{"compound": "aqueous [Ce(C2H4NO2)3(H2O)3]", "system": "tricapped trigonal prismatic, doublet, ligand bound by 3 amine N and 3 carboxyl O; ligand, in any protonation state: glycinate", "method": "ωB97M-V/SMD//B3LYP-D4 with no outer waters", "IAO-derived charge on the cerium atom [e]": 1.30, "mean intrinsic atomic orbital charge per glycinate ligand [e]": -0.57, "mean IAO partial charge on the H₂O ligands [e]": 0.13, "net atomic charge of the most positive H from IAO population analysis [e]": 0.425, "spin population on Ce": 1.01}